Calculated properties

Al on Ga's site with added H near the interface of amorphous HfO2 on amorphous InGa3Zn2O8, 3.0 Å into the amorphous InGa3Zn2O8 from interface 1 by r2SCAN (remark: one site in one model; not checked against measurements) → passivation reaction energy (negative if exothermic) exchanging atoms with H2 molecules (Fermi level at mid-gap of amorphous InGa3Zn2O8) -1.80 eV
Ge on Ga's site with added H near the interface of amorphous SiO2 on amorphous InGaZnO4, 2.5 Å into the amorphous InGaZnO4 from interface 1 by HSE06 (remark: one site in one model; not checked against measurements) → passivation reaction energy (negative if exothermic) exchanging atoms with H2 molecules (Fermi level at mid-gap of amorphous InGaZnO4) -1.61 eV
N_O-H complex near the a-HfO2/a-InGaZn4O7 interface, a-InGaZn4O7 side of interface 1, d = 2.7 Å by HISS (remark: one site in one model; includes a wider rearrangement of the stack; the passivant doesn't stay bonded at the defect; not checked against measurements) → passivation reaction energy (negative if exothermic) exchanging atoms with H2 molecules (Fermi level at mid-gap of amorphous InGaZn4O7) -2.07 eV